First-principles data

compound	space group	case	theory	(3+/2+) triple donor level above the valence band [eV]	(3+/2+) triple donor level below the conduction band [eV]	(2+/+) double donor level above the valence band [eV]	(2+/+) double donor level below the conduction band [eV]	(+/0) donor level above the valence band [eV]	(+/0) donor level below the conduction band [eV]
AlGa2N3	No. 44	N-site vacancy, 4d site at (0, 0.16, 0.76)	hybrid DFT (HSE06)	0.42	3.34	0.48	3.28	3.28	0.49